DFT results

According to HISS, interstitial H near the interface of amorphous ZrO2 on amorphous Al2O3 (5.8 Å into the amorphous ZrO2 from interface 2, bonded to 1 O at charge +1, bonded to 2 Zr at charge -1) (remark: one site in one model; the same calculation in HSE06 missed its lab check) has a (+1/-1) charge transition level above the VBM of amorphous ZrO$_2$ of 4.64 eV.